Simulation summary

Calculations on the (110) tetragonal Fe4MnV5 surface (P4/mmm) (8.0 Å film) with DFT-PBEsol yield a surface energy of 2.78 J/m².

Calculations on orthorhombic O4SiSr2 (Fddd) with DFT-PBEsol (remark: doubtful) yield a hole mass (harmonic mean over directions) of 2.153 m_e.

With hybrid DFT (HSE06), we obtain for a neutral Y interstitial in LaYPS (R3m) (52-atom cell) a density of states within about 0.4 eV of the Fermi level of 0.321 states/eV per atom.

With hybrid DFT (HSE06), we obtain for the (010) surface of AgIn5 (Cmmm) (6.5 Å film) a computed band gap of 0.00 eV.

Calculations on a neutral missing In atom (V_In) (next to 3 As and 1 P) in monoclinic AsGa3In2P4 (Cm) (30-atom cell, from the pure elements) with DFT (r2SCAN) yield a formation energy of 2.83 eV.

Calculations on Mn replacing Fe (Mn_Fe) in tetragonal Fe2S2Tl (I4/mmm) (1 in 10) with DFT (LDA) yield a density of states within about 0.4 eV of the Fermi level of 0.459 states/eV per atom.

Calculations on neutral Li at an interstitial site (Li_i) in orthorhombic S8SnTaW2 (Imm2) (24-atom cell, from the pure elements) with r2SCAN+rVV10+SOC (remark: doubtful: it includes the strain energy of another functional's geometry) yield a formation energy of -1.75 eV.

With hybrid DFT (HSE06), we obtain for Cl replacing S (Cl_S) (site 3 of 3) in a sheet of In2S3 (1 in 12) (remark: doubtful) a net spin moment of the cell of 0.000 μB and a largest spin moment on one atom of 0.000 μB.

Calculations on the (001) surface of MgCu4P2 (P42/mnm) (3.7 Å film) with DFT (r2SCAN) yield a density of states within about 0.2 eV of the Fermi level of 0.168 states/eV per atom.

Calculations on orthorhombic AlO5Ti2 (Cmcm) with BLYP+U yield a computed band gap of 0.00 eV.

Calculations on a neutral missing S atom (V_S) (site 2 of 4) in monoclinic Mg2S4SeZn3 (Cm) (30-atom cell, from the pure elements) with SCAN+rVV10 (remark: doubtful: it includes the strain energy of another functional's geometry) yield a formation energy of 4.42 eV.

Calculations on the (110) tetragonal AlSiY surface (I4_1md) (7.2 Å film) with hybrid DFT (HSE06) yield a density of states within about 0.2 eV of the Fermi level of 0.366 states/eV per atom.

With rVV10, we obtain for P substituting for Se (site 2 of 2) in NbSe2 (P63/mmc) (1 in 32) a density of states within about 0.4 eV of the Fermi level of 0.646 states/eV per atom.

With HSEsol+SOC, we obtain for the (010) monoclinic BiO3Sc surface (P2_1/c) (11.1 Å film) an electron affinity of 3.32 eV.

Calculations on the (10-11) rhombohedral NiSiTa surface (R-3m) (9.9 Å film) with HSEsol yield a computed band gap of 0.00 eV.

With DFT (r2SCAN), we obtain for Ti replacing Sc (Ti_Sc) (8-fold site) in rhombohedral CoIrNi2Sc4 (R-3m) (1 in 16) a lattice constant a of 4.451 Å, a lattice constant c of 21.78 Å, a mean distance from the doped site to its 8 nearest neighbours of 2.634 Å and a change in volume per atom of -0.827 %.